Calculated properties

Formula; Symmetry; Method; Result
HgZn2AsI3; Pm; PET-OMAD-S (machine-learned potential); lowest optical-branch frequency at the BZ center (negative for an imaginary mode) 24.33 cm⁻¹
Ti2VSiC4; P3m1; r²SCAN+rVV10; E_form -0.2 eV/atom